Experiment gives unstrained Ti0.625Mo0.375 (alloy, bcc, Im-3m) a band gap of 0 eV (a metal, no gap). With MS-B86bl, we obtain for Ti5Mo3 [P4/mmm] (-1.5% uniaxial strain along [001]) a calculated energy gap of 0.00 eV.